Task: estimate the r²SCAN with HSE06 band edges result for an As-on-O substitution (As_O) in inverse spinel SnZn₂O₄ (space group P4₁22) (site 8d, coordination Zn ×3, Sn ×1, d_avg = 2.04 Å) (remark: an unsure finite-size correction; a charge may not be stable; the host's gap may be too narrow; this method missed its lab check).
Answer: (3+/2+) defect level above the top of the valence band 1.83 eV and (3+/2+) defect level below the bottom of the conduction band 1.44 eV

Task: estimate the HSE06 on r²SCAN+rVV10 geometries result for a bilayer of GaSe-type In2SeTe (Se-In-In-Te from the bottom) in AbbA CbbC stacking (site letters run upward through the stack, cations lowercase and anions uppercase) (remark: not checked against measurements).
Answer: calculated electronic band gap 1.50 eV

Q: What does HSE06 on r²SCAN+rVV10 geometries give for single-layer α-In₂Se₃-structured Al₂Se₂Te with atomic planes Se/Al/Se/Al/Te from the bottom up (polar structure (tetrahedral metal below), homogeneous polarization reversal with the lattice held fixed) (remark: not checked against measurements; may be much lower on another path; not at this method's own saddle)?
A: The ferroelectric switching barrier from the polar form is 243.60 meV per 5-atom cell.

Task: estimate the DD-PBE0 on HSE06 geometries result for a Si–H defect pair (Si_In–Hᵢ) in zinc-blende InP (charge +1, spin 1/2, about C3v symmetry, nucleus: P with 1 H at 1.58 Å and 3 In at 2.55 Å, with the most spin) (remark: this charge is never the stable one; the isotropic part lacks core polarization).
Answer: A_iso(³¹P) 303 MHz and axial hyperfine parameter b of phosphorus-31 (with A∥ = a + 2b) 120 MHz

Task: estimate the RPBE//r²SCAN+rVV10 result for the reaction BCl* → B* + Cl* (decomposition of an adsorbed fragment; the group's Cl moves to a surface Ge atom that is two bonds from its site) bridging the two atoms of one dimer (Ge and Ge) on Si(001)-2×1 topped by a layer of Ge and otherwise clean (2.36 nm² surface cell) (remark: not checked against measurements; a state with two lone dangling bonds may have a lower, spin-polarized form; the reference surface isn't in its lowest form).
Answer: ΔE_rxn (product minus reactant energy) 1.01 eV

Q: What does r²SCAN molecular dynamics give for the recoil ejection of O from the surface of fluorinated (1̄11) facet of m-HfO₂ carrying 18.3 F per nm² (one run with a 14.48 eV kick on the O atom 1.84 Å under the highest atom, 3-fold O-Hf bonded to the surface, 50° from the outward normal at a random open azimuth, 1.31 nm² surface cell at 0 K)?
A: The kinetic energy of the oxygen atom's motion normal to the surface at 6.29 fs into the trajectory is 5.66 eV, the kinetic energy of the oxygen atom's motion normal to the surface at 12.75 fs into the trajectory is 4.01 eV, the kinetic energy of the oxygen atom's motion normal to the surface at 20.53 fs into the trajectory is 2.57 eV, the kinetic energy of the oxygen atom's motion normal to the surface at 30.8 fs into the trajectory is 1.90 eV, the kinetic energy of the oxygen atom's motion normal to the surface at 41.67 fs into the trajectory is 1.37 eV and the kinetic energy of the oxygen atom's motion normal to the surface at 54.49 fs into the trajectory is 1.09 eV.

Q: What does RPBE give for an isolated Co adatom on Ta(110) with 25% Ni in the top layer (remark: not checked against measurements; a lower site may have been missed; the adatom is metastable, as it's lower once it enters or rearranges the surface; it may sink or react before it hops; the adatom is partly embedded, or the surface buckles under it; functionals disagree on its spin; the added element's arrangement is assumed)?
A: The minimum activation energy for surface diffusion by hopping is 0.761 eV and the surface exchange barrier is 0.179 eV.

Task: estimate the optB88-vdW//rev-vdW-DF2 result for the formation of CHC* and adsorbed atomic carbon from CCHC* on rhodium (211) precovered with O at an areal density of 19.7 at./nm² (1.07 nm² surface supercell) (remark: the same calculation in rev-vdW-DF2 missed its lab check on clean surfaces' barriers; the surface itself rearranges; the layer rearranges into a higher form than its reference, and a lower one may exist; may include a further rebuilding of the surface).
Answer: barrier height from the adsorbed reactant to the transition state 2.13 eV

Task: estimate the PBEsol result for diffusion of Bi along the Σ11 (113)[11̄0] symmetric tilt GB in fcc Ir (remark: the same calculation in r2SCAN missed its lab check).
Answer: Q = E_f + E_m along [11̄0] (E_f = 0 if no defect must form) 2.79 eV, Q = E_f + E_m along [332̄] (E_f = 0 if no defect must form) 3.69 eV, activation energy in the easiest direction minus the bulk value -1.04 eV and activation enthalpy of s·δ·D_gb relative to volume diffusion, lowest-energy direction -1.91 eV

Task: estimate the rev-vdW-DF2 result for the elementary step Si₃H₈(ads) + Br(ads) → SiH₃SiH₂SiH₂(ads) + HBr(ads) on tetragonal MoSi₂(112) (Si termination) precovered with 6.5 Br nm⁻² (1.24 nm² surface supercell) (remark: this method missed its lab check on clean surfaces' barriers; the surface itself rearranges; the layer has a lower arrangement that the search missed; the barrier may be too high, as the path starts above the reactants' lowest state; the layer rearranges into a higher form than its reference, and a lower one may exist).
Answer: ΔE‡ from the separately adsorbed reactants 2.30 eV

Q: What does r²SCAN+rVV10 give for the (0001) surface of GaN, three quarters of its topmost gallium atoms capped by NH₂ and the remainder by NH₃, after exchanging 5.7 NH₂ per square nanometer for chlorine (surface unit cell of 1.05 nm²) (remark: the polar slab has an unscreened field)?
A: The shift of the vacuum level from the unmodified surface, relative to the potential deep in the slab is 1.33 eV.

Task: estimate the r²SCAN ΔSCF result for C on O's site next to Si on Hf's site in HfZrO4 (space group Pc) (polar orthorhombic phase, Hf and Zr in alternate (001) planes, charge +2, on the O site with 2 Hf at 2.12 to 2.24 Å and 2 Zr at 2.15 to 2.26 Å, atom: O with 1 Si at 1.69 Å, 1 Zr at 2.19 Å and 1 Hf at 2.25 Å, 1.7 Å from the defect) (remark: such values missed their lab check).
Answer: ΔE_B(O 1s) relative to the same site in the perfect lattice 0.87 eV, O 1s XPS chemical shift vs. the mean of all oxygen sites in the defect-free crystal 0.65 eV, initial-state O 1s binding-energy shift with respect to the corresponding site in the pristine crystal 0.58 eV and screening contribution to the O 1s binding-energy shift with respect to the corresponding site in the pristine crystal 0.29 eV